- B2 nitinol: PBE+D3 formation energy -0.37 eV per atom [experimental value: formation enthalpy = -67 kJ/mol (B2)]
- delta-titanium hydride: revTPSS lattice parameter a 4.405 Å [experimental value: a = 4.46 Å (face-centered cubic, hydrogen-rich phase, composition presumed TiH2)]
- zirconium trichloride in No. 193: PBE+D3 formation energy -1.88 eV per atom [experimental value: ZrCl3 (phase not stated): formation enthalpy = -719.6 kJ/mol, or -1.865 eV/atom]
- rhombohedral SbI3 in R-3: PBE+D3 formation energy -0.33 eV per atom [experimental value: formation enthalpy = -100 kJ/mol (298 K)]